Calculated properties

Task: estimate the harmonic transition-state theory on rev-vdW-DF2 result for the reaction Ni(Me-amd)* → Ni(CH3NC(CH3)NCH2)* + H* on Ni/Si-terminated NiSi(010) (axes b < a < c) (Me-amd: N,N'-dimethylacetamidinate) (remark: this method missed its lab check on barriers).
Answer: log10 of the forward rate constant in s⁻¹ at 200 °C 1.7, log10 of the forward rate constant in s⁻¹ at 300 °C 3.6, log10 of the forward rate constant in s⁻¹ at 400 °C 4.9 and log10 of the backward rate constant in site⁻¹ s⁻¹ at 300 °C and unit coverages -2.3

Q: What does harmonic transition-state theory on r2SCAN+rVV10//rev-vdW-DF2 give for the reaction NiCp(NO)* → Ni(NO)* + (Cp)* on Ni-terminated δ-Ni2Si(100) (axes b < a < c) precovered with 22.9 Ni per nm² (periodic surface cell of 1.05 square nanometres) (remark: the same calculation in rev-vdW-DF2 missed its lab check on clean surfaces' barriers; may include the slab's own magnetism; the saddle has no imaginary mode on a rigid slab; may be too fast, as any rise to the separated fragments isn't counted)?
A: The log10 of the forward rate constant in s⁻¹ at 200 °C is 10.2, the log10 of the forward rate constant in s⁻¹ at 300 °C is 10.7 and the log10 of the forward rate constant in s⁻¹ at 400 °C is 11.0.

Q: What does harmonic transition-state theory on rev-vdW-DF2 give for the reaction HfCp2* → Hf(Cp)* + (Cp)* on Hf/N-terminated HfN(100) (remark: this method missed its lab check on barriers; DFT didn't follow the whole path)?
A: The log10 of the forward rate constant in s⁻¹ at 200 °C is 3.2, the log10 of the forward rate constant in s⁻¹ at 300 °C is 5.1, the log10 of the forward rate constant in s⁻¹ at 400 °C is 6.4 and the log10 of the backward rate constant in site⁻¹ s⁻¹ at 300 °C and unit coverages is 6.0.

Q: What does harmonic transition-state theory on RPBE//rev-vdW-DF2 give for the reaction Ir(EtCp)(chd)* → Ir(cyclo[C(CHCH3)CHCHCHCH])(chd)* + H* on Ir(211) precovered with 7.7 NH per nm² (1.82 nm² cell, chd: 1,3-cyclohexadiene) (remark: an adsorbate's ring lies on the surface, and has nearly left its metal; may be too fast, as any rise to the separated fragments isn't counted; the reactant is unbound in this method, so this means little)?
A: The log10 of the forward rate constant in s⁻¹ at 200 °C is 1.9, the log10 of the forward rate constant in s⁻¹ at 300 °C is 3.9 and the log10 of the forward rate constant in s⁻¹ at 400 °C is 5.3.

Task: estimate the harmonic transition-state theory on optB88-vdW//rev-vdW-DF2 result for Cl abstraction by adsorbed Al(N(CH3)2)2 from CuCl* to form Al(N(CH3)2)2Cl* and Cu* over θ phase CuAl2(101) terminated by Al and Cu (remark: the same calculation in rev-vdW-DF2 missed its lab check on barriers).
Answer: log₁₀(k1/s⁻¹), forward step, per site with θ = 1 for each adsorbed reactant, T = 200 °C 13.0, log₁₀(k1/s⁻¹), forward step, per site with θ = 1 for each adsorbed reactant, T = 300 °C 13.1, log₁₀(k1/s⁻¹), forward step, per site with θ = 1 for each adsorbed reactant, T = 400 °C 13.1 and log10 of the backward rate constant in site⁻¹ s⁻¹ at 300 °C and unit coverages 7.1

Q: What does harmonic transition-state theory on optB88-vdW//rev-vdW-DF2 give for the reaction MoO2I2* → MoOI2* + O* on Mo(110) precovered with 10.7 CO per nm² (1.12 nm² cell) (remark: the same calculation in rev-vdW-DF2 missed its lab check on clean surfaces' barriers; the layer rearranges into a higher form than its reference, and a lower one may exist; the saddle has no imaginary mode on a rigid slab; may be too fast, as any rise to the separated fragments isn't counted)?
A: The log10 of the forward rate constant in s⁻¹ at 200 °C is 4.7, the log10 of the forward rate constant in s⁻¹ at 300 °C is 6.1 and the log10 of the forward rate constant in s⁻¹ at 400 °C is 7.1.

Task: estimate the harmonic transition-state theory on RPBE//rev-vdW-DF2 result for the reaction H2* → 2 H* on Ru/Si-terminated CsCl-type RuSi(110) precovered with 8.2 Cl per nm² (periodic surface cell of 0.97 square nanometres) (remark: the layer rearranges into a higher form than its reference, and a lower one may exist; the layer has a lower arrangement that the search missed; the surface itself rearranges; the search may have missed a lower arrangement of the layer).
Answer: log10 of the forward rate constant in s⁻¹ at 200 °C 5.0, log10 of the forward rate constant in s⁻¹ at 300 °C 6.4 and log10 of the forward rate constant in s⁻¹ at 400 °C 7.3

Q: What does harmonic transition-state theory on rev-vdW-DF2 give for the reaction Rh(EtCp)(chd)* → Rh(cyclo[C(CHCH3)CHCHCHCH])(chd)* + H* on Rh(111) precovered with 5.7 NH per nm² (1.57 nm² cell, chd: 1,3-cyclohexadiene) (remark: this method missed its lab check on clean surfaces' barriers; the barrier may be too high, as the path starts above the reactants' lowest state; may be too fast, as any rise to the separated fragments isn't counted)?
A: The log10 of the forward rate constant in s⁻¹ at 200 °C is 1.9, the log10 of the forward rate constant in s⁻¹ at 300 °C is 3.9 and the log10 of the forward rate constant in s⁻¹ at 400 °C is 5.3.

Q: What does harmonic transition-state theory on rev-vdW-DF2 give for the reaction Al(CH3)2Cl* → Al(CH3)Cl* + CH3* on Al-terminated γ-TiAl(110) precovered with 6.6 I per nm² (periodic surface cell of 1.37 square nanometres) (remark: this method missed its lab check on clean surfaces' barriers; the surface itself rearranges; the layer rearranges into a higher form than its reference, and a lower one may exist; an adsorbed state may be short-lived; the saddle has no imaginary mode on a rigid slab; may include a further rebuilding of the surface; may be too fast, as any rise to the separated fragments isn't counted)?
A: The log10 of the forward rate constant in s⁻¹ at 200 °C is -10.5, the log10 of the forward rate constant in s⁻¹ at 300 °C is -6.8 and the log10 of the forward rate constant in s⁻¹ at 400 °C is -4.2.

Task: estimate the harmonic transition-state theory on r2SCAN+rVV10//rev-vdW-DF2 result for the reaction CH3OH* → CH3* + OH* on Ru(0001) precovered with 9.8 CO per nm² (1.02 nm² cell) (remark: the same calculation in rev-vdW-DF2 missed its lab check on clean surfaces' barriers; the barrier may be too high, as the path starts above the reactants' lowest state).
Answer: log10 of the forward rate constant in s⁻¹ at 200 °C -6.3, log10 of the forward rate constant in s⁻¹ at 300 °C -2.7, log10 of the forward rate constant in s⁻¹ at 400 °C -0.1, log10 of the backward rate constant in site⁻¹ s⁻¹ at 300 °C and unit coverages -8.3 and decadic logarithm of the reactive sticking coefficient at 300 °C in the absence of blocking by the layer -10.0

Task: estimate the harmonic transition-state theory on rev-vdW-DF2 result for Mo(OH)Cl4* + H* → MoCl4* + H2O* on Mo/Si-terminated tetragonal MoSi2(110) (remark: this method missed its lab check on barriers; the saddle is only one stage's, and another may be higher; DFT didn't follow the whole path).
Answer: log₁₀(k1/s⁻¹), forward step, per site with θ = 1 for each adsorbed reactant, T = 200 °C 1.1, log₁₀(k1/s⁻¹), forward step, per site with θ = 1 for each adsorbed reactant, T = 300 °C 3.2, log₁₀(k1/s⁻¹), forward step, per site with θ = 1 for each adsorbed reactant, T = 400 °C 4.6 and log10 of the backward rate constant in site⁻¹ s⁻¹ at 300 °C and unit coverages 3.9

Task: estimate the harmonic transition-state theory on optB88-vdW//rev-vdW-DF2 result for the reaction SiHCl3* → SiHCl2* + Cl* on Co/Si-terminated CoSi(100) precovered with 0.6 iPr-dad per nm² (1.56 nm² cell, iPr-dad: 1,4-diisopropyl-1,4-diazabutadiene) (remark: the same calculation in rev-vdW-DF2 missed its lab check on clean surfaces' barriers).
Answer: log10 of the forward rate constant in s⁻¹ at 200 °C 7.6, log10 of the forward rate constant in s⁻¹ at 300 °C 8.5, log10 of the forward rate constant in s⁻¹ at 400 °C 9.2, log10 of the backward rate constant in site⁻¹ s⁻¹ at 300 °C and unit coverages 6.0 and decadic logarithm of the reactive sticking coefficient at 300 °C in the absence of blocking by the layer 0.0

Q: What does harmonic transition-state theory on r2SCAN+rVV10//rev-vdW-DF2 give for Cl atom transfer from adsorbed Ti(CH3)Cl3 to the Al-terminated Al3Ti(110) surface, leaving Ti(CH3)Cl2* (remark: the same calculation in rev-vdW-DF2 missed its lab check on barriers)?
A: The log10 of the forward rate constant in s⁻¹ at 200 °C is 7.1, the log10 of the forward rate constant in s⁻¹ at 300 °C is 8.2, the log10 of the forward rate constant in s⁻¹ at 400 °C is 9.0 and the log10 of the reactive uptake coefficient per gas-surface collision at T = 300 °C is 0.0.

Q: What does harmonic transition-state theory on r2SCAN+rVV10//rev-vdW-DF2 give for CH3C(ads) → CH3(ads) + C(ads) on Al-terminated Ni2Al3(10-11) (remark: the same calculation in rev-vdW-DF2 missed its lab check on barriers)?
A: The log10 of the forward rate constant in s⁻¹ at 200 °C is -5.3, the log10 of the forward rate constant in s⁻¹ at 300 °C is -2.1, the log10 of the forward rate constant in s⁻¹ at 400 °C is 0.1 and the log10 of the backward rate constant in site⁻¹ s⁻¹ at 300 °C and unit coverages is -4.0.

Task: estimate the harmonic transition-state theory on optB88-vdW//rev-vdW-DF2 result for iodine transfer to the surface (NbI5* → NbI4* + I*) on Si-terminated NbSi2(10-12) with an initial Si adatom density of 13.7 nm⁻² (periodic surface cell of 1.53 square nanometres) (remark: the same calculation in rev-vdW-DF2 missed its lab check on clean surfaces' barriers; the surface itself rearranges; the layer has a lower arrangement that the search missed; the barrier may be too high, as the path starts above the reactants' lowest state; no saddle was found on the path; may be too fast, as any rise to the separated fragments isn't counted).
Answer: log10 of the forward rate constant in s⁻¹ at 200 °C 10.7, log10 of the forward rate constant in s⁻¹ at 300 °C 11.3 and log10 of the forward rate constant in s⁻¹ at 400 °C 11.8

Q: What does harmonic transition-state theory on RPBE//rev-vdW-DF2 give for the reaction SiH2I2* → SiH2I* + I* on Si-terminated CoSi2(111) precovered with 2.7 Me-amd per nm² (1.49 nm² cell, Me-amd: N,N'-dimethylacetamidinate) (remark: the layer has a lower arrangement that the search missed; the barrier may be too low, as DFT didn't follow the whole path; the reactant is unbound in this method, so this means little)?
A: The log10 of the forward rate constant in s⁻¹ at 200 °C is 2.2, the log10 of the forward rate constant in s⁻¹ at 300 °C is 3.9 and the log10 of the forward rate constant in s⁻¹ at 400 °C is 5.2.

Q: What does harmonic transition-state theory on RPBE//rev-vdW-DF2 give for the reaction Si2H6* → SiH3SiH2* + H* on Si-terminated NiSi2(111) precovered with 15.6 Ni per nm² (1.15 nm² cell) (remark: the surface itself rearranges; an adsorbate has partly split)?
A: The log10 of the forward rate constant in s⁻¹ at 200 °C is 7.7, the log10 of the forward rate constant in s⁻¹ at 300 °C is 8.8 and the log10 of the forward rate constant in s⁻¹ at 400 °C is 9.5.

Task: estimate the harmonic transition-state theory on r2SCAN+rVV10//rev-vdW-DF2 result for Al(CH3)2Cl(a) → Al(CH3)2(a) + Cl(a) on Al-terminated RuAl(100) predosed to a coverage of 16.7 O atoms/nm² (periodic surface cell of 1.07 square nanometres) (remark: the same calculation in rev-vdW-DF2 missed its lab check on clean surfaces' barriers; the surface itself rearranges; the layer rearranges into a lower form than its reference; it may split as it lands; the layer has a lower arrangement that the search missed; counts from the reactant's rearranged layer; may be too fast, as any rise to the separated fragments isn't counted).
Answer: log10 of the forward rate constant in s⁻¹ at 200 °C 9.8, log10 of the forward rate constant in s⁻¹ at 300 °C 10.3 and log10 of the forward rate constant in s⁻¹ at 400 °C 10.7

Task: estimate the harmonic transition-state theory on optB88-vdW//rev-vdW-DF2 result for the formation of Pt(acac)* and CH3C(O)CHC(CH2)O* from the adsorbed acetylacetonato complex Pt(CH3C(O)CHC(CH2)O)(acac) on Pt(111) (acac: acetylacetonate) (remark: the same calculation in rev-vdW-DF2 missed its lab check on barriers; DFT didn't follow the whole path; the saddle is mainly another motion than the bond's breaking).
Answer: log10 of the forward rate constant in s⁻¹ at 200 °C 4.1, log10 of the forward rate constant in s⁻¹ at 300 °C 6.1, log10 of the forward rate constant in s⁻¹ at 400 °C 7.5 and log10 of the backward rate constant in site⁻¹ s⁻¹ at 300 °C and unit coverages 7.9

Q: What does harmonic transition-state theory on rev-vdW-DF2 give for the reaction HCN* → CN* + H* on Al/Cu-terminated η2-CuAl(001) (axes b < c < a) (remark: this method missed its lab check on barriers)?
A: The log10 of the forward rate constant in s⁻¹ at 200 °C is 7.2, the log10 of the forward rate constant in s⁻¹ at 300 °C is 8.2, the log10 of the forward rate constant in s⁻¹ at 400 °C is 9.0, the log10 of the backward rate constant in site⁻¹ s⁻¹ at 300 °C and unit coverages is 5.8 and the log10 of the reactive uptake coefficient per gas-surface collision at T = 300 °C is 0.0.

Task: estimate the harmonic transition-state theory on optB88-vdW//rev-vdW-DF2 result for the reaction RhCl3* → RhCl2* + Cl* on Si-terminated MnP-type RhSi(011) (axes b < a < c) precovered with 12.6 Si per nm² (periodic surface cell of 1.58 square nanometres) (remark: the same calculation in rev-vdW-DF2 missed its lab check on clean surfaces' barriers; the surface itself rearranges; the layer rearranges into a higher form than its reference, and a lower one may exist; it may split as it lands; the search may have missed a lower arrangement of the layer; only an estimate, as no saddle converged; may be too fast, as any rise to the separated fragments isn't counted).
Answer: log10 of the forward rate constant in s⁻¹ at 200 °C 7.6, log10 of the forward rate constant in s⁻¹ at 300 °C 8.4 and log10 of the forward rate constant in s⁻¹ at 400 °C 8.9

Task: estimate the harmonic transition-state theory on RPBE//rev-vdW-DF2 result for the surface reaction SiH2Cl2* → SiH2Cl* + Cl* over Si-terminated Mo3Si(110) with a preadsorbed Cl density of 8.9 per nm² (periodic surface cell of 1.35 square nanometres) (remark: it may split as it lands; the layer rearranges into a higher form than its reference, and a lower one may exist; DFT didn't follow the whole path; the reactant is unbound in this method, so this means little).
Answer: log10 of the forward rate constant in s⁻¹ at 200 °C -34.6, log10 of the forward rate constant in s⁻¹ at 300 °C -26.7 and log10 of the forward rate constant in s⁻¹ at 400 °C -21.0

Task: estimate the harmonic transition-state theory on optB88-vdW//rev-vdW-DF2 result for the reaction Si3H8* → SiH3SiH2* + SiH3* on Si-terminated PtSi(011) (axes b < a < c) precovered with 5.1 F per nm² (periodic surface cell of 1.58 square nanometres) (remark: the same calculation in rev-vdW-DF2 missed its lab check on clean surfaces' barriers; it may split as it lands; the barrier may be too high, as the path starts above the reactants' lowest state; the surface itself rearranges; the layer rearranges into a higher form than its reference, and a lower one may exist).
Answer: log10 of the forward rate constant in s⁻¹ at 200 °C -22.0, log10 of the forward rate constant in s⁻¹ at 300 °C -15.8 and log10 of the forward rate constant in s⁻¹ at 400 °C -11.5

Q: What does harmonic transition-state theory on optB88-vdW//rev-vdW-DF2 give for the reaction SiH2I2* → SiHI2* + H* on Si-terminated TaSi2(10-12) precovered with 15.7 F per nm² (1.53 nm² cell) (remark: the same calculation in rev-vdW-DF2 missed its lab check on clean surfaces' barriers; the surface itself rearranges; it may split as it lands; the layer has a lower arrangement that the search missed; the layer rearranges into a lower form than its reference; the search may have missed a lower arrangement of the layer; may include a further rebuilding of the surface)?
A: The log10 of the forward rate constant in s⁻¹ at 200 °C is 0.1, the log10 of the forward rate constant in s⁻¹ at 300 °C is 2.2 and the log10 of the forward rate constant in s⁻¹ at 400 °C is 3.7.

Task: estimate the harmonic transition-state theory on rev-vdW-DF2 result for the reaction Si2Cl6* → SiCl2SiCl3* + Cl* on Si-terminated C54-TiSi2(111) precovered with 13.2 F per nm² (1.36 nm² cell) (remark: this method missed its lab check on clean surfaces' barriers; the surface itself rearranges; the layer rearranges into a lower form than its reference; the layer has a lower arrangement that the search missed; counts from the reactant's rearranged layer; the top may be too high, as its layer is in a higher form than the reactant's; the search may have missed a lower arrangement of the layer; may include a further rebuilding of the surface; the layer is metastable; the barrier may be too low, as DFT didn't follow the whole path; may be too fast, as any rise to the separated fragments isn't counted).
Answer: log10 of the forward rate constant in s⁻¹ at 200 °C -0.2, log10 of the forward rate constant in s⁻¹ at 300 °C 2.1 and log10 of the forward rate constant in s⁻¹ at 400 °C 3.8

Q: What does harmonic transition-state theory on RPBE//rev-vdW-DF2 give for Ta(CH3O)3(NH2)* dissociation into Ta(CH3O)2(NH2)* + CH3O* on the nitrogen-terminated (10-11) surface of ε-TaN?
A: The log10 of the forward rate constant in s⁻¹ at 200 °C is 5.3, the log10 of the forward rate constant in s⁻¹ at 300 °C is 6.8, the log10 of the forward rate constant in s⁻¹ at 400 °C is 7.8 and the log10 of the backward rate constant in site⁻¹ s⁻¹ at 300 °C and unit coverages is 4.4.

Task: estimate the harmonic transition-state theory on RPBE//rev-vdW-DF2 result for the reaction cyclo[CH(CH3)CH2CH2CH2CH2]* → cyclo[C(CH3)CH2CH2CH2CH2]* + H* on Si-terminated HfSi(210) (axes b < c < a) (remark: the reactant is unbound in this method, so this means little).
Answer: log10 of the forward rate constant in s⁻¹ at 200 °C -0.8, log10 of the forward rate constant in s⁻¹ at 300 °C 1.5 and log10 of the forward rate constant in s⁻¹ at 400 °C 3.0

Q: What does harmonic transition-state theory on optB88-vdW//rev-vdW-DF2 give for the reaction Ni(tmeda)Cl2* → Ni(tmeda)Cl* + Cl* on Al/Ni-terminated NiAl(110) precovered with 5.5 C2H5 per nm² (1.64 nm² cell, tmeda: tetramethylethylenediamine) (remark: the same calculation in rev-vdW-DF2 missed its lab check on clean surfaces' barriers; the layer has a lower arrangement that the search missed; the saddle has no imaginary mode on a rigid slab; the layer rearranges into a higher form than its reference, and a lower one may exist; the search may have missed a lower arrangement of the layer; may be too fast, as any rise to the separated fragments isn't counted)?
A: The log10 of the forward rate constant in s⁻¹ at 200 °C is 8.2, the log10 of the forward rate constant in s⁻¹ at 300 °C is 9.1 and the log10 of the forward rate constant in s⁻¹ at 400 °C is 9.6.

Task: estimate the harmonic transition-state theory on RPBE//rev-vdW-DF2 result for AlH2(CH3O)* → AlH(CH3O)* + H* on D0₂₃-ZrAl3(110), Al-terminated.
Answer: log10 of the forward rate constant in s⁻¹ at 200 °C 11.1, log10 of the forward rate constant in s⁻¹ at 300 °C 11.5, log10 of the forward rate constant in s⁻¹ at 400 °C 11.8, log10 of the backward rate constant in site⁻¹ s⁻¹ at 300 °C and unit coverages 11.9 and log10 of the reactive uptake coefficient per gas-surface collision at T = 300 °C 0.0

Task: estimate the harmonic transition-state theory on rev-vdW-DF2 result for the reaction WO2Cl2* → WOCl2* + O* on Si-terminated tetragonal WSi2(112) precovered with 8.0 Cl per nm² (1.24 nm² cell) (remark: this method missed its lab check on clean surfaces' barriers; the surface itself rearranges; the layer rearranges into a higher form than its reference, and a lower one may exist; an adsorbed state may be short-lived; the layer has a lower arrangement that the search missed; may include a further rebuilding of the surface; may be too fast, as any rise to the separated fragments isn't counted).
Answer: log10 of the forward rate constant in s⁻¹ at 200 °C 3.9, log10 of the forward rate constant in s⁻¹ at 300 °C 5.5 and log10 of the forward rate constant in s⁻¹ at 400 °C 6.7

Task: estimate the harmonic transition-state theory on optB88-vdW//rev-vdW-DF2 result for the reaction SiFCH3* → SiCH3* + F* on Si-terminated Mo5Si3(110) (remark: the same calculation in rev-vdW-DF2 missed its lab check on barriers).
Answer: log10 of the forward rate constant in s⁻¹ at 200 °C 4.4, log10 of the forward rate constant in s⁻¹ at 300 °C 5.8, log10 of the forward rate constant in s⁻¹ at 400 °C 6.8 and log10 of the backward rate constant in site⁻¹ s⁻¹ at 300 °C and unit coverages 8.7